Formula & System & Functional & Remark & Result \\
\hline
the gas-phase reaction ZrEt(OMe)3 → ZrEt(OMe)2 + OMe & - & CCSD(T)//PBE0-D3(BJ) & not checked against measurements & BDE at 298 K 498.3 kJ/mol \\
gas-phase reaction BH2(NEtMe) → BH2 + NEtMe & - & ωB97M-V//PBE0-D3(BJ) & not checked against measurements & BDE at 298 K 555.4 kJ/mol; ΔG_r at 298 K and 1 bar 503 kJ/mol; ΔG_r at 500 K and 1 bar 467 kJ/mol; ΔG_r at 700 K and 1 bar 431 kJ/mol \\
gas-phase reaction SnCl(OiPr)3 → SnCl(OiPr)2 + OiPr & - & r²SCAN-D4//PBE0-D3(BJ) & not checked against measurements & BDE at 298 K 289.9 kJ/mol \\
gas-phase reaction Cr(CO)5(CNMe) → Cr(CO)5 + CNMe & CNMe: methyl isocyanide & PBE0-D3(BJ) & this method missed its lab check & BDE at 298 K 198.2 kJ/mol; entropy of reaction at 298 K and 1 bar 160 J/(mol K) \\
gas-phase reaction Ti(CF3)(NMe2)3 → Ti(CF3)(NMe2)2 + NMe2 & - & CCSD(T)//PBE0-D3(BJ) & not checked against measurements; a species has a lower, rearranged form & BDE at 298 K 380.9 kJ/mol \\
gas-phase reaction Zr(NH2)(NMe2)3 → Zr(NH2)(NMe2)2 + NMe2 & - & ωB97M(2)//PBE0-D3(BJ) & not checked against measurements & BDE at 298 K 366.3 kJ/mol \\
the gas-phase reaction Sn(iPr-fmd)2 → Sn(iPr-fmd) + iPr-fmd & iPr-fmd: N,N'-diisopropylformamidinato & PBE0-D3(BJ) & not checked against measurements & BDE at 298 K 293.8 kJ/mol; entropy of reaction at 298 K and 1 bar 222 J/(mol K) \\
gas-phase reaction YI2 → YI + I & - & ωB97M(2)//PBE0-D3(BJ) & not checked against measurements & BDE at 298 K 347.9 kJ/mol \\
gas-phase reaction Ag(dmap) → Ag + dmap & dmap: 1-dimethylamino-2-propoxo & PBE0-D3(BJ) & not checked against measurements & BDE at 298 K 186.9 kJ/mol; entropy of reaction at 298 K and 1 bar 137 J/(mol K) \\
the gas-phase reaction YCl2(OtBu) → YCl2 + OtBu & - & CCSD(T)//PBE0-D3(BJ) & not checked against measurements & BDE at 298 K 509.0 kJ/mol \\
gas-phase reaction HfCl2(OH)2 → HfCl(OH)2 + Cl & - & r²SCAN-D4//PBE0-D3(BJ) & not checked against measurements & BDE at 298 K 510.9 kJ/mol \\
gas-phase reaction Mo(vtms)(CO)5 → Mo(CO)5 + SiMe3(vinyl) & vtms: vinyltrimethylsilane & PBE0-D3(BJ) & this method missed its lab check & BDE at 298 K 122.3 kJ/mol; entropy of reaction at 298 K and 1 bar 188 J/(mol K) \\
gas-phase reaction Ge(OH)2 → Ge(OH) + OH & - & ωB97M(2)//PBE0-D3(BJ) & not checked against measurements & BDE at 298 K 451.2 kJ/mol \\
gas-phase reaction SnMe3(hfac) → SnMe3 + hfac & hfac: hexafluoroacetylacetonato & r²SCAN-D4//PBE0-D3(BJ) & not checked against measurements & BDE at 298 K 344.3 kJ/mol \\
gas-phase reaction WF6(AsH3) → WF6 + AsH3 & - & r²SCAN-D4//PBE0-D3(BJ) & this method missed its lab check; a ligand is only loosely held & BDE at 298 K 0.1 kJ/mol \\
gas-phase reaction HfCl3(OH) → HfCl2(OH) + Cl & - & PBE0-D3(BJ) & not checked against measurements & BDE at 298 K 502.5 kJ/mol; entropy of reaction at 298 K and 1 bar 139 J/(mol K) \\
gas-phase reaction Hf(nBu)Cl3 → HfCl3 + nBu & - & ωB97M-V//PBE0-D3(BJ) & not checked against measurements & BDE at 298 K 307.2 kJ/mol; ΔG_r at 298 K and 1 bar 252 kJ/mol; ΔG_r at 500 K and 1 bar 213 kJ/mol; ΔG_r at 700 K and 1 bar 175 kJ/mol \\
the gas-phase reaction SiF2(OH)2 → SiF2(OH) + OH & - & ωB97M(2)//PBE0-D3(BJ) & not checked against measurements & BDE at 298 K 577.5 kJ/mol \\
gas-phase reaction Si(iBu)4 → Si(iBu)3 + iBu & - & ωB97M(2)//PBE0-D3(BJ) & - & BDE at 298 K 374.4 kJ/mol \\
gas-phase reaction AlBr → Al + Br & - & CCSD(T)//PBE0-D3(BJ) & not checked against measurements & BDE at 298 K 432.3 kJ/mol \\
gas-phase reaction Ta(NEt)(OH)3 → Ta(NEt)(OH)2 + OH & - & ωB97M-V//PBE0-D3(BJ) & not checked against measurements & BDE at 298 K 518.9 kJ/mol; ΔG_r at 298 K and 1 bar 468 kJ/mol; ΔG_r at 500 K and 1 bar 434 kJ/mol; ΔG_r at 700 K and 1 bar 401 kJ/mol \\
gas-phase reaction GaCl(NH2)2 → GaCl(NH2) + NH2 & - & ωB97M(2)//PBE0-D3(BJ) & not checked against measurements & BDE at 298 K 375.1 kJ/mol \\
gas-phase reaction InH3(PH3) → InH3 + PH3 & - & CCSD(T)//PBE0-D3(BJ) & - & BDE at 298 K 39.0 kJ/mol \\
gas-phase reaction Ta(NtBu)Cl3 → Ta(NtBu)Cl2 + Cl & - & ωB97M(2)//PBE0-D3(BJ) & - & BDE at 298 K 476.7 kJ/mol \\